Computed values

With r2SCAN with a full core hole, we obtain for an O atom (neighbours Zn at 1.87 Å (which has 4 O), Zn at 1.90 Å (4 O), In at 2.09 Å (5 O)) in amorphous multicomponent oxide with In, Ga and Zn cations in a mole ratio of 1:1:2 (defect-free, quenched sample 8, 1 eV broadening, energy scale calibrated to ZnO's measured peak) (remark: such values missed their lab check; a learned potential made the glass) an O K-edge XANES peak energy (peak 5 of 5) of 546.4 eV.
Calculations on an O atom (neighbours In at 2.03 Å (which has 5 O), In at 2.13 Å (5 O), In at 2.20 Å (6 O); 2.76 Å from the defect) at an O vacancy (charge +2; the missing O was bonded to 1 In and 1 Ga; nearest metals In at 2.3 Å, Zn at 2.9 Å, Ga at 3.1 Å, In at 3.2 Å and In at 3.3 Å) in melt-quenched amorphous InGaZnO₄ (quench rate 3 K/ps) (1 eV broadening, energy scale calibrated to ZnO's measured peak) with LAK with a full core hole on r2SCAN geometries (remark: such values missed their lab check; a learned potential made the glass; includes a lasting rearrangement of the glass) yield an O K-edge XANES peak energy (peak 5 of 5) of 545.7 eV.
With LAK with a full core hole on r2SCAN geometries, we obtain for an O atom (neighbours Ga at 1.79 Å (which has 4 O), Ga at 1.95 Å (5 O), Zn at 1.97 Å (4 O)) in amorphous multicomponent oxide with In, Ga and Zn cations in a mole ratio of 1:4:1 (defect-free, quenched sample 6, 1 eV broadening, energy scale calibrated to ZnO's measured peak) (remark: such values missed their lab check; a learned potential made the glass) an O K-edge XANES peak energy (peak 5 of 5) of 542.3 eV.
With LAK with a full core hole on r2SCAN geometries, we obtain for an O atom (neighbours Ga at 1.87 Å (which has 3 O), Ga at 1.88 Å (5 O), Ga at 1.98 Å (5 O); 3.06 Å from the defect) at an O vacancy (charge 0; the missing O was bonded to 3 Ga; nearest metals Ga at 1.4 Å, Ga at 1.6 Å, Ga at 2.0 Å, Zn at 3.4 Å and Ga at 3.5 Å) in amorphous GaZnO_x (Ga/Zn = 2/1) (1 eV broadening, energy scale calibrated to ZnO's measured peak) (remark: such values missed their lab check; a learned potential made the glass) an O K-edge XANES peak energy (peak 5 of 5) of 546.4 eV.